Simulation summary

Mn2Fe5Ni7 in P4/mmm, no. 123, Co-on-Ni substitution (CoNi) (site 1 of 4), 7.14% Co doping by r²SCAN (remark: doubtful: it relaxed to a cell whose proportions differ from the given one's by over 8%) => mean density of states in a window of roughly ±0.4 eV centred on E_F 0.664 states/eV per atom, degree of spin polarisation around E_F -57.64 %, net spin magnetic moment per cell 55.65 Bohr magnetons, highest spin magnetic moment among all atomic sites 3.693 Bohr magnetons
Mg3Hf2TiN6, (100)-oriented film, roughly 13 angstroms thick, using the ordered phase's crystallographic axes by r²SCAN => valence band maximum below the vacuum level 4.11 eV
Mg3V2O8 (magnesium orthovanadate) in Cmce, no. 64, Ge-on-vanadium substitution (Ge(V)), substitution level 1/4 by LDA+U => net spin magnetic moment per cell 1 Bohr magnetons, highest spin magnetic moment among all atomic sites 0.295 Bohr magnetons
SnGeIn4Te8 in C2/m, no. 12, 2D sheet, layer number N = 1 by rVV10 => work function Φ 5.25 eV
YSc2InN in P4/mmm, no. 123, neutral In vacancy (VIn), pure-element reservoirs, 30-atom supercell by optB88-vdW (remark: doubtful: it includes the strain energy of another functional's geometry) => formation energy 3.80 eV
MgZr2As2 in P4/mbm, no. 127 by r²SCAN => lattice parameter a 7.344 angstrom, c 3.606 angstrom
SrRu2GeP in I4mm, no. 107, neutral Ge interstitial (Ge(i)), pure-element reservoirs, 25-atom supercell by GGA-PBEsol => formation energy 3.25 eV
SnGeSeTe in P3m1, no. 156 by HSE06 => calculated largest eigenvalue gap in the neighborhood of the Fermi level 0.550 eV, calculated gap between the highest occupied and lowest unoccupied levels 0.550 eV
W3As5Br in C2/m, no. 12, pair in the close arrangement by MACE-MPA-0 (machine-learned potential) => energy of the pair relative to the two isolated defects -0.322 eV
(101)-oriented SrBe2P2 surface in I4/mmm, no. 139, film 10.5 angstroms in thickness by mTASK => electron affinity 2.98 eV
Cu2Al in P-3m1, no. 164 by EAM (force field) => atomic volume 11.5 Å³/atom
MgZn7O8 in R3m, no. 160, Ni-on-Zn substitution (NiZn) (site 4 of 7), substitution level 1/21 by r²SCAN+rVV10 => substitution energy 1.75 eV